Task: estimate the r2SCAN meta-GGA result for a neutral Pd-on-Cr antisite in CrPdAu2 (space group P4/mmm) (32-atom cell).
Answer: near-Fermi-level density of states (DOS, window half-width ≈ 0.4 eV) 0.644 states/eV per atom, spin polarization near the Fermi level 61.06 %, net spin magnetization integrated over the cell 29.52 Bohr magnetons and maximum local spin moment 3.904 Bohr magnetons

Q: What does DD-PBE0 give for AlNaO$_6$Pb$_2$ (space group R3)?
A: The computed widest gap in the density of states around E$_F$ is 1.762 eV and the computed energy of the lowest unoccupied state relative to the highest occupied state is 1.762 eV.

Task: estimate the r2SCAN meta-GGA result for Ag substituting for Rh in Rh2NiSn (space group Fm-3m) (1 in 16) (remark: doubtful: the cells may be in different spin or electronic states, so their differences needn't come from the stated change).
Answer: near-Fermi-level density of states (DOS, window half-width ≈ 0.4 eV) 0.730 states/eV per atom, net spin magnetization integrated over the cell 8.628 Bohr magnetons and maximum local spin moment 0.924 Bohr magnetons

Task: estimate the PET-OMat-S (machine-learned potential) result for a neutral native selenium interstitial (Se$_{\mathrm{i}}$) in Sc$_6$SeTe$_2$ (space group C2/m) (pure-element reservoirs, 27-atom supercell).
Answer: energy of formation -1.02 eV

Q: What does PBEsol+D3(BJ) give for a strontium substitutional on rubidium (SrRb) in AgC$_2$Rb (space group P4/mmm) (substituted fraction x = 1/8)?
A: The computed widest gap in the density of states around E$_F$ is 2.405 eV and the computed energy of the lowest unoccupied state relative to the highest occupied state is 0.000 eV.

Task: estimate the LDA+U result for Ba$_3$Cl$_2$Er$_2$O$_5$ (space group I4/mmm).
Answer: maximum local spin moment 2.939 Bohr magnetons

Task: estimate the r2SCAN meta-GGA result for Al$_2$Ga$_{19}$Ir$_6$Sc$_3$ (space group P1) (distant pair).
Answer: minimum distance between the two aluminum atoms 5.022 Å

Task: estimate the r2SCAN meta-GGA result for neutral silver on the cobalt site (AgCo) (next to 3 Ag, 8 Co and 1 Cu) in AgCo$_6$Cu (space group C2/m) (32-atom simulation cell).
Answer: near-Fermi-level density of states (DOS, window half-width ≈ 0.4 eV) 0.784 states/eV per atom, spin polarization near the Fermi level -68.49 %, net spin magnetization integrated over the cell 42.62 Bohr magnetons and maximum local spin moment 1.927 Bohr magnetons

Task: estimate the MACE-MPA-0 (machine-learned potential) result for the (100) GaLa$_4$Sb surface (space group C2/c) (4.1 Å thick layer).
Answer: surface formation energy 0.84 J/m²

Q: What does r2SCAN meta-GGA give for CaPbF6 (space group Fm-3m)?
A: The computed widest gap in the density of states around E$_F$ is 4.521 eV and the computed energy of the lowest unoccupied state relative to the highest occupied state is 4.521 eV.

Q: What does r2SCAN meta-GGA give for a neutral vacancy on the antimony sublattice (VSb) in Ag$_6$InSb (space group P4/mmm) (pure-element reservoirs, 32-atom supercell)?
A: The energy of formation is 0.72 eV.

Task: estimate the DFT (PBEsol) result for a neutral O vacancy (site 3 of 4) in BaLaNiBiO6 (space group Cm) (30-atom cell) (remark: doubtful: the cells may be in different spin or electronic states, so their differences needn't come from the stated change).
Answer: net spin magnetization integrated over the cell 1.986 Bohr magnetons

Q: What does r2SCAN meta-GGA give for a neutral vacancy on the bismuth sublattice (VBi) in Ba$_2$BiCu$_3$O$_6$ (space group P4/mmm) (pure-element reservoirs, 48-atom supercell) (remark: doubtful)?
A: The energy of formation is 3.96 eV.

Task: estimate the HSE06 hybrid DFT result for a molybdenum substitutional on vanadium (Mo$_{\mathrm{V}}$) in Cl$_6$KV (space group F$\bar{4}$3m) (substituted fraction x = 1/4) (remark: doubtful).
Answer: computed widest gap in the density of states around E$_F$ 0.978 eV and computed energy of the lowest unoccupied state relative to the highest occupied state 0.978 eV

Q: What does vdW-DF2 give for the (110) surface of AgBi3O4Br2 (space group Amm2) (7.8 Å film) (remark: doubtful: it includes the strain energy of another functional's geometry)?
A: The surface formation energy is 0.58 J/m².

Task: estimate the HSE06 hybrid DFT result for B$_2$BaLaPt$_8$ (space group P6/mmm).
Answer: near-Fermi-level density of states (DOS, window half-width ≈ 0.4 eV) 0.258 states/eV per atom